Calculated properties

[r²SCAN+rVV10] B1-phase GaN with Y occupying 25% of cation sites, stress-free, one quasi-random Ga36Y12N48 cell: mean net Bader charge of Ga = 1.64 e, mean net Bader charge of Y = 2.02 e, mean net Bader charge of N = -1.74 e
[r²SCAN+rVV10] GaN (wurtzite), Sr content 25% and Zr content 25% of cation sites, stress-free, one quasi-random Ga24Sr12Zr12N48 cell: mean net Bader charge of Ga = 1.60 e, mean net Bader charge of Sr = 1.45 e, mean net Bader charge of Zr = 2.24 e, mean net Bader charge of N = -1.72 e
[r²SCAN+rVV10] Mg-doped GaN in the planar-constrained layered hexagonal phase (12.5% cation substitution, compensating vacancies at 4.17% of N sites), stress-free, one quasi-random Ga42Mg6N46 cell: mean net Bader charge of Ga = 1.69 e, mean net Bader charge of Mg = 1.69 e, mean net Bader charge of N = -1.76 e
[r²SCAN+rVV10] Sc-doped layered hexagonal GaN (16.7% of cation sites, layers held flat), clamped to the wurtzite phase's (0001) plane at +3% biaxial strain, one quasi-random Ga40Sc8N48 cell: mean net Bader charge of Ga = 1.69 e, mean net Bader charge of Sc = 1.90 e, mean net Bader charge of N = -1.73 e
[r²SCAN+rVV10] planar-constrained layered hexagonal phase of GaN with 8.33% of the cations replaced by Be and 8.33% of the anions by O, stress-free, one quasi-random Ga44Be4N44O4 cell: mean net Bader charge of Ga = 1.71 e, mean net Bader charge of Be = 1.75 e, mean net Bader charge of N = -1.74 e, mean net Bader charge of O = -1.47 e
[r²SCAN+rVV10] zinc blende GaN doped with 41.7% Er on the cation sites, stress-free, one quasi-random Ga28Er20N48 cell: mean net Bader charge of Ga = 1.59 e, mean net Bader charge of Er = 1.89 e, mean net Bader charge of N = -1.72 e
[r²SCAN+rVV10] Y-doped layered hexagonal GaN (33.3% of cation sites, layers held flat), clamped to the wurtzite phase's (0001) plane at -3% biaxial strain, one quasi-random Ga32Y16N48 cell: mean net Bader charge of Ga = 1.57 e, mean net Bader charge of Y = 2.00 e, mean net Bader charge of N = -1.72 e
[r²SCAN+rVV10] B1-phase Ga₀.₇₅Sc₀.₂₅N with Y occupying 12.5% of cation sites, stress-free, one quasi-random Ga30Sc12Y6N48 cell: mean net Bader charge of Ga = 1.66 e, mean net Bader charge of Sc = 1.92 e, mean net Bader charge of Y = 2.00 e, mean net Bader charge of N = -1.77 e
[r²SCAN+rVV10] GaN (wurtzite), Ge content 6.25% of cation sites, compensating cation vacancies 2.08% of cation sites, stress-free, one quasi-random Ga44Ge3N48 cell: mean net Bader charge of Ga = 1.67 e, mean net Bader charge of Ge = 2.08 e, mean net Bader charge of N = -1.66 e
[r²SCAN+rVV10] antipolar orthorhombic (Pbca) Hf0.5Zr0.5O2 with Ga on 6.25% of the cation sites and F on 3.12% of the anion sites, stress-free, one quasi-random Hf15Zr15Ga2O62F2 cell: mean net Bader charge of Ga = 2.02 e, mean net Bader charge of Hf = 2.73 e, mean net Bader charge of Zr = 2.69 e, mean net Bader charge of O = -1.35 e, mean net Bader charge of F = -0.80 e
[r2SCAN] random zinc-blende Ga0.75Al0.25P alloy: mean Bader charge per Ga atom = 0.92 e, mean Bader charge per Al atom = 2.21 e, mean Bader charge per P atom = -1.25 e
[r²SCAN+rVV10] wurtzite GaN containing 4.17 at.% neodymium relative to total cations, stress-free, one quasi-random Ga46Nd2N48 cell: mean net Bader charge of Ga = 1.66 e, mean net Bader charge of Nd = 1.89 e, mean net Bader charge of N = -1.67 e
[r²SCAN+rVV10] Gd-doped layered hexagonal Ga₀.₇₅Sc₀.₂₅N (12.5% of cation sites, layers held flat), stress-free, one quasi-random Ga30Sc12Gd6N48 cell: mean net Bader charge of Ga = 1.64 e, mean net Bader charge of Gd = 1.88 e, mean net Bader charge of Sc = 1.90 e, mean net Bader charge of N = -1.74 e
[r²SCAN+rVV10] zinc blende Ga₀.₇₅Sc₀.₂₅N doped with 16.7% In on the cation sites, stress-free, one quasi-random Ga28Sc12In8N48 cell: mean net Bader charge of Ga = 1.63 e, mean net Bader charge of Sc = 1.88 e, mean net Bader charge of In = 1.51 e, mean net Bader charge of N = -1.67 e
[r²SCAN+rVV10] wurtzite GaN containing 16.7 at.% gadolinium relative to total cations, (0001) film at 0% biaxial strain, one quasi-random Ga40Gd8N48 cell: mean net Bader charge of Ga = 1.64 e, mean net Bader charge of Gd = 1.90 e, mean net Bader charge of N = -1.68 e
[r²SCAN+rVV10] GaN (wurtzite), Be content 8.33% and Si content 8.33% of cation sites, stress-free, one quasi-random Ga40Be4Si4N48 cell: mean net Bader charge of Ga = 1.66 e, mean net Bader charge of Be = 1.73 e, mean net Bader charge of Si = 3.14 e, mean net Bader charge of N = -1.79 e
[r²SCAN+rVV10] GaN (wurtzite), Zn content 8.33% and Ti content 8.33% of cation sites, stress-free, one quasi-random Ga40Zn4Ti4N48 cell: mean net Bader charge of Ga = 1.67 e, mean net Bader charge of Zn = 1.12 e, mean net Bader charge of Ti = 2.04 e, mean net Bader charge of N = -1.65 e
[r²SCAN+rVV10] zinc blende GaN with Zn on 12.5% of the cation sites and Mo on 4.17% of the cation sites, stress-free, one quasi-random Ga40Zn6Mo2N48 cell: mean net Bader charge of Ga = 1.65 e, mean net Bader charge of Zn = 1.11 e, mean net Bader charge of Mo = 2.24 e, mean net Bader charge of N = -1.61 e
[r²SCAN+rVV10] GaN with dual cation substitution by Ca (4.17%) and Si (4.17%) in the layered-hexagonal (h-BN-type) phase, layers held planar, stress-free, one quasi-random Ga44Ca2Si2N48 cell: mean net Bader charge of Ga = 1.70 e, mean net Bader charge of Ca = 1.42 e, mean net Bader charge of Si = 3.12 e, mean net Bader charge of N = -1.75 e
[r²SCAN+rVV10] NaCl-type GaN with 25% Zn and 25% Si substitution on the cation sublattice, stress-free, one quasi-random Ga24Zn12Si12N48 cell: mean net Bader charge of Ga = 1.74 e, mean net Bader charge of Si = 3.11 e, mean net Bader charge of Zn = 1.21 e, mean net Bader charge of N = -1.95 e
[r²SCAN+rVV10] La-doped layered hexagonal GaN (33.3% of cation sites, layers held flat), clamped to the wurtzite phase's (0001) plane at +2% biaxial strain, one quasi-random Ga32La16N48 cell: mean net Bader charge of Ga = 1.57 e, mean net Bader charge of La = 1.85 e, mean net Bader charge of N = -1.66 e
[r²SCAN+rVV10] zinc blende GaN with Sc on 4.17% of the cation sites, stress-free, one quasi-random Ga46Sc2N48 cell: mean net Bader charge of Ga = 1.65 e, mean net Bader charge of Sc = 1.89 e, mean net Bader charge of N = -1.66 e
[r²SCAN+rVV10] wurtzite GaN with Sr on 12.5% of the cation sites and Sn on 12.5% of the cation sites, stress-free, one quasi-random Ga36Sr6Sn6N48 cell: mean net Bader charge of Ga = 1.64 e, mean net Bader charge of Sn = 2.00 e, mean net Bader charge of Sr = 1.44 e, mean net Bader charge of N = -1.66 e
[r²SCAN+rVV10] rock salt GaN with Lu on 25% of the cation sites, stress-free, one quasi-random Ga36Lu12N48 cell: mean net Bader charge of Ga = 1.68 e, mean net Bader charge of Lu = 1.99 e, mean net Bader charge of N = -1.76 e
[r²SCAN+rVV10] layered hexagonal (held flat) GaN with Lu on 50% of the cation sites, stress-free, one quasi-random Ga24Lu24N48 cell: mean net Bader charge of Ga = 1.62 e, mean net Bader charge of Lu = 1.95 e, mean net Bader charge of N = -1.78 e
[r²SCAN+rVV10] GaN (wurtzite), Mg content 25% and W content 8.33% of cation sites, stress-free, one quasi-random Ga32Mg12W4N48 cell: mean net Bader charge of Ga = 1.65 e, mean net Bader charge of W = 2.47 e, mean net Bader charge of Mg = 1.70 e, mean net Bader charge of N = -1.73 e
[r²SCAN+rVV10] polar orthorhombic (Pca21) ZrO2 with Ga on 6.25% of the cation sites and Ta on 6.25% of the cation sites, stress-free, one quasi-random Zr28Ga2Ta2O64 cell: mean net Bader charge of Ga = 2.01 e, mean net Bader charge of Zr = 2.69 e, mean net Bader charge of Ta = 3.04 e, mean net Bader charge of O = -1.33 e
[r²SCAN+rVV10] Lu-doped layered hexagonal GaN (16.7% of cation sites, layers held flat), clamped to the wurtzite phase's (0001) plane at -3% biaxial strain, one quasi-random Ga40Lu8N48 cell: mean net Bader charge of Ga = 1.62 e, mean net Bader charge of Lu = 1.98 e, mean net Bader charge of N = -1.68 e
[r²SCAN+rVV10] zinc blende GaN with Sr on 8.33% of the cation sites and Zr on 8.33% of the cation sites, stress-free, one quasi-random Ga40Sr4Zr4N48 cell: mean net Bader charge of Ga = 1.63 e, mean net Bader charge of Zr = 2.28 e, mean net Bader charge of Sr = 1.44 e, mean net Bader charge of N = -1.67 e
[r²SCAN+rVV10] wurtzite GaN containing 16.7 at.% yttrium relative to total cations, (0001) film at +3% biaxial strain, one quasi-random Ga40Y8N48 cell: mean net Bader charge of Ga = 1.63 e, mean net Bader charge of Y = 2.02 e, mean net Bader charge of N = -1.69 e
[r²SCAN+rVV10] GaN (wurtzite), Zn content 16.7% and Hf content 16.7% of cation sites, stress-free, one quasi-random Ga32Zn8Hf8N48 cell: mean net Bader charge of Ga = 1.65 e, mean net Bader charge of Zn = 1.11 e, mean net Bader charge of Hf = 2.33 e, mean net Bader charge of N = -1.68 e
[r²SCAN+rVV10] zb-GaN:Ca,Hf with Ca on 16.7% and Hf on 16.7% of cation sites, stress-free, one quasi-random Ga32Ca8Hf8N48 cell: mean net Bader charge of Ga = 1.61 e, mean net Bader charge of Hf = 2.29 e, mean net Bader charge of Ca = 1.45 e, mean net Bader charge of N = -1.70 e